Ti4CuAg11 [Pm-3m, #221] was studied in EAM (force field) (remark: doubtful: the cell and its end members may not have kept one structure), where its energy of mixing from TiCu3 and TiAg3 in the Fm-3m structure equals 12.64 meV/atom.